DFT results

Task: estimate the RPBE//rev-vdW-DF2 result for the reaction Al(CH3)2Cl* → Al(CH3)Cl* + CH3* on Al-terminated θ-CuAl2(001) precovered with 1.1 iPr-amd per nm² (1.83 nm² cell, iPr-amd: N,N'-diisopropylacetamidinate) (remark: the clean surface's cell may differ in width).
Answer: energy of the transition state less that on the clean surface, both relative to the gas 0.52 eV